First-principles data

We ran r²SCAN shifted to the HSE06 gap on Na2SrTa2O7 in I4/mmm and found that its static index of refraction (electronic only) is 1.93, its ε∞ is 3.73, its refractive index n (λ = 589 nm) is 1.97, its long-wavelength Δn is 0.048, its birefringence at 589 nm is 0.048 and its Abbe value is 32.